Simulation summary

## BaZn8S9 in P-4m2, temperature: 300
Boltzmann equation in r2SCAN results
directionally averaged lattice thermal conductivity κL at 300 K from the r2SCAN phonon BTE: 6.86 W/mK
lowest directional κL at 300 K (r2SCAN): 4.87 W/mK
ratio of the largest to the smallest principal lattice thermal conductivity at 300 K calculated with r2SCAN: 1.6
mean relative phonon linewidth at 300 K (r2SCAN): 1.9 %
wave-like tunneling fraction of the lattice thermal conductivity at 300 K from the Boltzmann transport equation with r2SCAN: 3 %

## SrI2 in Pbcn, temperature: 300
Boltzmann equation in r2SCAN+rVV10 results
directionally averaged lattice thermal conductivity κL at 300 K from the r2SCAN phonon BTE: 0.40 W/mK

## SrLaAlO4 in I4mm, temperature: 300
Boltzmann equation in r2SCAN results
directionally averaged lattice thermal conductivity κL at 300 K from the r2SCAN phonon BTE: 9.19 W/mK
lowest directional κL at 300 K (r2SCAN): 7.50 W/mK
ratio of the largest to the smallest principal lattice thermal conductivity at 300 K calculated with r2SCAN: 1.3
mean relative phonon linewidth at 300 K (r2SCAN): 2.2 %
wave-like tunneling fraction of the lattice thermal conductivity at 300 K from the Boltzmann transport equation with r2SCAN: 4 %
experiment: SrLaAlO4 (I4/mmm): thermal conductivity 6.1 W/(m K) (single crystal, Yb-doped laser crystal)

## Na2LuScO4 in R-3m, temperature: 300
Boltzmann equation in r2SCAN results
directionally averaged lattice thermal conductivity κL at 300 K from the r2SCAN phonon BTE: 8.39 W/mK